Computed values

LDA gives Ni5 Si1 in P6̄2m a volume of 10 Å³ per atom.
PBEsol predicts that Al2 Fe1 Ir2 Mn1 Nb2 in P4̄m2 has a lowest optical phonon at the zone centre (negative if imaginary) of 111.9 cm⁻¹.